Calculated properties

Q: What does DFT-PBEsol give for intermetallic Au2GaAl3 (Pn-3m)?
A: The calculated band-gap energy is 0.00 eV.

Q: What does r2SCAN+rVV10 give for cesium aluminum titanium oxide (CsAlTiO4) (I-4)?
A: The E_f is -3.09 eV/atom.

Task: estimate the DFT-r2SCAN result for intermetallic Hf3Zr4Zn (P-6m2).
Answer: net magnetization 0.00 μB/atom

Task: estimate the DD-r2SCANH with spin-orbit coupling result for HgAsO3 (P-31m).
Answer: lowest direct band-to-band transition energy minus band gap in DD-r2SCANH 0.33 eV

Task: estimate the DFT-PBEsol result for LiRhPtAl (F-43m).
Answer: calculated band-gap energy 0.00 eV

Q: What does r2SCAN+rVV10 give for 2H-LiNbS2 (P63/mmc)?
A: The frequency of the lowest-lying optic mode at the zone centre is 62 cm-1 and the highest zone-centre vibrational frequency including the LO shift is 468 cm-1.

Q: What does DFT-PBEsol give for Ni3Pd3Ge2Si (P-62m)?
A: The 300 K nanowire resistivity for a square cross section 8 nm on a side is 34.9 μΩ·cm.

Task: estimate the DFT-r2SCAN result for Rh3In2S2 (R-3m).
Answer: plasma energy ħω_p (r2SCAN) 3.05 eV, r2SCAN resistivity of a square wire of width 8 nm at 300 K 73.6 μΩ·cm, Ziman resistivity ρe-ph at T = 77 K (r²SCAN) 10.08 μΩ·cm, r2SCAN phonon-limited TCR at 300 K 0.36 % per K, τ_Drude (300 K, r2SCAN) 9.0 fs and resistivity ratio of the least conductive to the most conductive direction at the r2SCAN level 1.12

Q: What does a learned potential, at 300 K with vibrations, on a structure that the potential relaxed and DFT didn't give for Na3LuH2Si2O8 (P-1)?
A: The volume at 300 K from a machine-learned potential including vibrational effects is 11.61 Å³/atom.

Task: estimate the a calculation of effective masses (r2SCAN on HSE06's structure, without spin-orbit coupling) result for ZnGa2SiN4 (I-42m).
Answer: r²SCAN mean hole effective mass mh* 1.58 mₑ, m*_DOS,e 0.26 mₑ, minimum directional electron effective mass 0.26 mₑ, m*e along the heaviest axis 0.26 mₑ, energy separation to the next conduction band at the CBM 0.90 eV and density of states effective mass of holes mdh 4.92 mₑ

Task: estimate the DFT-r2SCAN result for intermetallic LiMoIr6 (Pmm2).
Answer: net magnetization 0.00 μB/atom

Task: estimate the r2SCAN+rVV10 result for cesium sodium arsenide (Cs2NaAs7) (P1).
Answer: crystallographic density Dx 4.19 g/cm³ and cohesive energy (E_coh) 2.83 eV/atom

Q: What does DFT-r2SCAN give for intermetallic Li2Mg2In (R-3m)?
A: The crystallographic density Dx is 3.01 g/cm³, the energy above the lowest-energy combination of other phases is 30 meV atom⁻¹, the cohesive energy (E_coh) is 2.00 eV/atom and the electronic DOS g(EF) is 0.26 per eV per atom.

Task: estimate the rev-vdW-DF2 result for Pb2HgO2Br2 (C2/m).
Answer: crystallographic density Dx 8.15 g/cm³

Q: What does DFT-r2SCAN give for Na3AsS4 (I-42m)?
A: The calculated minimum direct band gap is 2.71 eV.

Q: What does DFT-r2SCAN give for RbSeO2F (Cc)?
A: The crystallographic density Dx is 3.93 g/cm³, the energy above the lowest-energy combination of other phases is -37 meV atom⁻¹ and the cohesive energy (E_coh) is 3.63 eV/atom.